First-principles data

At the optB88-vdW//rev-vdW-DF2 level, the reaction SiH3N(C(CH3)(NCH(CH3)2))(CH(CH3)2)* → iPr-amd* + SiH3* on Ni-terminated δ-Ni2Si(100) (axes b < a < c) (iPr-amd: N,N'-diisopropylacetamidinate) (remark: the same calculation in rev-vdW-DF2 missed its lab check; it probably has a faster way to split) shows an E<sub>TS</sub> − E<sub>IS</sub>, with the adsorbed reactant as initial state of 1.08 eV and a transition-state energy relative to the gas-phase reactant of -1.66 eV.
According to optB88-vdW//rev-vdW-DF2, the reaction Co(EtCp)2* → Co(EtCp)* + (EtCp)* on Si-terminated CoSi2(111) (remark: the same calculation in rev-vdW-DF2 missed its lab check; the saddle is mainly another motion than the bond's breaking) has an E<sub>TS</sub> − E<sub>IS</sub>, with the adsorbed reactant as initial state of 2.04 eV and a transition-state energy relative to the gas-phase reactant of 0.09 eV.
According to rev-vdW-DF2, the reaction CH3CCHCCH* → CH2CCHCCH* + H* on Al/Ir-terminated IrAl(110) (remark: this method missed its lab check) has an E<sub>TS</sub> − E<sub>IS</sub>, with the adsorbed reactant as initial state of 0.88 eV.
According to r²SCAN+rVV10//rev-vdW-DF2, Ta(NH<sub>2</sub>)Br<sub>2</sub>* dissociation into TaBr<sub>2</sub>* + NH<sub>2</sub>* on the nitrogen-terminated (10-11) surface of ε-TaN (remark: the same calculation in rev-vdW-DF2 missed its lab check) has an E<sub>TS</sub> − E<sub>IS</sub>, with the adsorbed reactant as initial state of 0.83 eV.
According to rev-vdW-DF2, Ti(NH)Cl<sub>2</sub>(ads) → Ti(NH)Cl(ads) + Cl(ads) on TiN(100) with mixed N/Ti termination (remark: this method missed its lab check) has an E<sub>TS</sub> − E<sub>IS</sub>, with the adsorbed reactant as initial state of 1.22 eV.
At the rev-vdW-DF2 level, the reaction Al(Me-amd)(CH3)2* → Al(Me-amd)(CH3)* + CH3* on Ru(10-11) (Me-amd: N,N'-dimethylacetamidinate) (remark: this method missed its lab check; the saddle is mainly another motion than the bond's breaking) shows an E<sub>TS</sub> − E<sub>IS</sub>, with the adsorbed reactant as initial state of 0.06 eV and a transition-state energy relative to the gas-phase reactant of -3.05 eV.
According to r²SCAN+rVV10//rev-vdW-DF2, the decomposition of surface-bound Al(CH<sub>3</sub>)F<sub>2</sub> to surface-bound Al(CH<sub>3</sub>)F and fluorine adatom on Mo(321) (remark: the same calculation in rev-vdW-DF2 missed its lab check) has an E<sub>TS</sub> − E<sub>IS</sub>, with the adsorbed reactant as initial state of 0.34 eV and a transition-state energy relative to the gas-phase reactant of -2.50 eV.
According to RPBE//rev-vdW-DF2, the reaction SiH2Br* → SiHBr* + H* on Si-terminated TaSi2(10-12) (remark: further bonds break past the saddle) has an E<sub>TS</sub> − E<sub>IS</sub>, with the adsorbed reactant as initial state of 0.05 eV.
At the rev-vdW-DF2 level, the CHNC* fragmentation step giving CH* + CN* on an Ni(111) slab (remark: this method missed its lab check) shows an E<sub>TS</sub> − E<sub>IS</sub>, with the adsorbed reactant as initial state of 0.40 eV.
According to optB88-vdW//rev-vdW-DF2, the conversion of Ti(CH<sub>3</sub>C(CH<sub>3</sub>)O) to Ti plus CH<sub>3</sub>C(CH<sub>3</sub>)O (all adsorbed) on an Al<sub>3</sub>Ti(110) slab terminated by Al atoms (remark: the same calculation in rev-vdW-DF2 missed its lab check) has an E<sub>TS</sub> − E<sub>IS</sub>, with the adsorbed reactant as initial state of 1.39 eV.
According to rev-vdW-DF2, CH<sub>4</sub>(ads) → CH<sub>3</sub>(ads) + H(ads) on Al<sub>3</sub>Sc(111) with mixed Al/Sc termination (remark: this method missed its lab check) has an E<sub>TS</sub> − E<sub>IS</sub>, with the adsorbed reactant as initial state of 1.37 eV and a transition-state energy relative to the gas-phase reactant of 1.18 eV.
At the RPBE//rev-vdW-DF2 level, the reaction Ru(tmm)(CO)3* → Ru(CH2C(CH)CH2)(CO)3* + H* on Ru/Si-terminated CsCl-type RuSi(110) (tmm: trimethylenemethane) (remark: the barrier may be too low, as DFT didn't follow the whole path; the reactant is unbound in this method, so this means little) shows an E<sub>TS</sub> − E<sub>IS</sub>, with the adsorbed reactant as initial state of 1.24 eV.
According to RPBE//rev-vdW-DF2, the surface reaction Ti(C<sub>2</sub>H<sub>5</sub>)I<sub>3</sub>* → Ti(C<sub>2</sub>H<sub>4</sub>)I<sub>3</sub>* + H* on the Al-terminated γ-TiAl(110) surface (remark: may include the slab's own magnetism; further bonds break past the saddle) has an E<sub>TS</sub> − E<sub>IS</sub>, with the adsorbed reactant as initial state of 0.86 eV.
At the rev-vdW-DF2 level, the decomposition of surface-bound HCO to surface-bound CO and hydrogen adatom on Pt(111) (remark: this method missed its lab check) shows an E<sub>TS</sub> − E<sub>IS</sub>, with the adsorbed reactant as initial state of 0.27 eV.
At the rev-vdW-DF2 level, the elementary step SiFN(CH<sub>3</sub>)<sub>2</sub>* + * → SiN(CH<sub>3</sub>)<sub>2</sub>* + F* on tetragonal MoSi<sub>2</sub>(112) with Si termination (remark: this method missed its lab check; the surface itself rearranges) shows an E<sub>TS</sub> − E<sub>IS</sub>, with the adsorbed reactant as initial state of 0.97 eV.
At the r²SCAN+rVV10//rev-vdW-DF2 level, the reaction SiCl* → Cl* + Si* on Si-terminated PtSi(011) (axes b < a < c) (remark: the same calculation in rev-vdW-DF2 missed its lab check) shows an E<sub>TS</sub> − E<sub>IS</sub>, with the adsorbed reactant as initial state of 0.43 eV.
At the optB88-vdW//rev-vdW-DF2 level, the reaction AlH(N(CH3)2)2* → AlH(N(CH3)2)* + N(CH3)2* on Al-terminated θ-CuAl2(001) (remark: the same calculation in rev-vdW-DF2 missed its lab check) shows an E<sub>TS</sub> − E<sub>IS</sub>, with the adsorbed reactant as initial state of 0.50 eV and a transition-state energy relative to the gas-phase reactant of -2.24 eV.
According to r²SCAN+rVV10//rev-vdW-DF2, C<sub>6</sub>H<sub>6</sub>* → cyclo[CCHCHCHCHCH]* + H* on the Ir(211) surface (remark: the same calculation in rev-vdW-DF2 missed its lab check) has an E<sub>TS</sub> − E<sub>IS</sub>, with the adsorbed reactant as initial state of 1.09 eV and a transition-state energy relative to the gas-phase reactant of -2.05 eV.
At the RPBE//rev-vdW-DF2 level, the reaction MoH(Cp)* → MoH* + (Cp)* on Mo/N-terminated β-Mo2N(001) (remark: only an estimate, as no saddle converged) shows an E<sub>TS</sub> − E<sub>IS</sub>, with the adsorbed reactant as initial state of 1.96 eV.
According to rev-vdW-DF2, the reaction SiI2CH2CHCH2* → SiICH2CHCH2* + I* on Si-terminated NiSi2(111) (remark: this method missed its lab check) has an E<sub>TS</sub> − E<sub>IS</sub>, with the adsorbed reactant as initial state of 0.44 eV.
According to optB88-vdW//rev-vdW-DF2, SiCl<sub>2</sub>I* → SiClI* + Cl* on the Si-terminated NbSi<sub>2</sub>(10-12) surface (remark: the same calculation in rev-vdW-DF2 missed its lab check) has an E<sub>TS</sub> − E<sub>IS</sub>, with the adsorbed reactant as initial state of 0.34 eV.
At the rev-vdW-DF2 level, the CHC(O)O* fragmentation step giving CO<sub>2</sub>* + CH* on an Cu(111) slab (remark: this method missed its lab check) shows an E<sub>TS</sub> − E<sub>IS</sub>, with the adsorbed reactant as initial state of 0.75 eV.
According to optB88-vdW//rev-vdW-DF2, the reaction TiCpCl3* → TiCl3* + (Cp)* on Si-terminated TiSi(210) (axes b < c < a) (remark: the same calculation in rev-vdW-DF2 missed its lab check; DFT didn't follow the whole path) has an E<sub>TS</sub> − E<sub>IS</sub>, with the adsorbed reactant as initial state of 0.79 eV and a transition-state energy relative to the gas-phase reactant of -1.37 eV.
At the optB88-vdW//rev-vdW-DF2 level, CH<sub>3</sub>CH<sub>2</sub>CH<sub>3</sub>(ads) → CH<sub>3</sub>CH<sub>2</sub>CH<sub>2</sub>(ads) + H(ads) on CoAl(110) with mixed Al/Co termination (remark: the same calculation in rev-vdW-DF2 missed its lab check) shows an E<sub>TS</sub> − E<sub>IS</sub>, with the adsorbed reactant as initial state of 0.72 eV and a transition-state energy relative to the gas-phase reactant of 0.31 eV.
At the rev-vdW-DF2 level, the elementary step Rh(C<sub>2</sub>H<sub>4</sub>)<sub>2</sub>* → Rh(C<sub>2</sub>H<sub>4</sub>)* + C<sub>2</sub>H<sub>4</sub>* on RhAl(110) with mixed Al/Rh termination (remark: this method missed its lab check) shows an E<sub>TS</sub> − E<sub>IS</sub>, with the adsorbed reactant as initial state of 1.01 eV.
According to r²SCAN+rVV10//rev-vdW-DF2, surface reaction Rh(CH<sub>3</sub>C(O)CHC(CH<sub>2</sub>)O)(CO)<sub>2</sub>* = Rh(CO)<sub>2</sub>* + CH<sub>3</sub>C(O)CHC(CH<sub>2</sub>)O* at Rh(211) (remark: the same calculation in rev-vdW-DF2 missed its lab check; an earlier saddle may be higher; the slab's lower magnetic state isn't used) has an E<sub>TS</sub> − E<sub>IS</sub>, with the adsorbed reactant as initial state of 0.65 eV.
At the r²SCAN+rVV10//rev-vdW-DF2 level, SiClI<sub>2</sub>(ads) → SiI<sub>2</sub>(ads) + Cl(ads) on CoSi(100) with mixed Co/Si termination (remark: the same calculation in rev-vdW-DF2 missed its lab check; the slab's lower magnetic state isn't used) shows an E<sub>TS</sub> − E<sub>IS</sub>, with the adsorbed reactant as initial state of 0.38 eV.
At the rev-vdW-DF2 level, CH<sub>2</sub>CCHCCH* → CHCCHCCH* + H* on the Al-terminated RuAl(100) surface (remark: this method missed its lab check) shows an E<sub>TS</sub> − E<sub>IS</sub>, with the adsorbed reactant as initial state of 1.04 eV and a transition-state energy relative to the gas-phase reactant of -2.03 eV.
At the optB88-vdW//rev-vdW-DF2 level, SiBr<sub>2</sub>I* decomposition to SiBr<sub>2</sub>* + I* on the Si termination of C49-TiSi<sub>2</sub>(021) in the a < c < b cell setting (remark: the same calculation in rev-vdW-DF2 missed its lab check; the surface itself rearranges; a bond is so stretched that an adsorbate may be little more than its pieces; a lower path, on which other bonds change too, may exist; the barrier may be far too high, as the path may not begin at the reactant's lowest pose) shows an E<sub>TS</sub> − E<sub>IS</sub>, with the adsorbed reactant as initial state of 0.44 eV.
According to optB88-vdW//rev-vdW-DF2, the elementary step SiIOH* + * → SiOH* + I* on tetragonal WSi<sub>2</sub>(112) with Si termination (remark: the same calculation in rev-vdW-DF2 missed its lab check) has an E<sub>TS</sub> − E<sub>IS</sub>, with the adsorbed reactant as initial state of 0.12 eV.
At the RPBE//rev-vdW-DF2 level, the HfSi(210) surface reaction SiH<sub>2</sub>Cl* → SiHCl* + H* (Si-terminated slab, cell edges b < c < a) shows an E<sub>TS</sub> − E<sub>IS</sub>, with the adsorbed reactant as initial state of 0.32 eV.
According to r²SCAN+rVV10//rev-vdW-DF2, the decomposition of surface-bound WO(OH)Cl<sub>2</sub> to surface-bound WO<sub>2</sub>Cl<sub>2</sub> and hydrogen adatom on W(110) (remark: the same calculation in rev-vdW-DF2 missed its lab check) has an E<sub>TS</sub> − E<sub>IS</sub>, with the adsorbed reactant as initial state of 0.60 eV.